Calculated properties

LDA gives the (10-10) facet of scandium tin silicide (Sc6Sn2Si) [#189] (6.6 Å thick film) a work function of 3.83 eV.
r²SCAN gives the (100) surface of SrRh2Ga2 [I4/mmm] (4.3 Å film) a work function of 3.76 eV.
r²SCAN+D3(BJ)-ATM predicts that the (010) facet of ZnSr2GeN [#11] (5.6 Å thick film) has a work function of 2.61 eV.
GGA-PBEsol predicts that a slab model of the (110) surface of Nb2Hf3C3N2 (around 9 Å in thickness, indices relative to the ordered structure's axes, outermost C exchanged for Si) has a work function of 4.53 eV.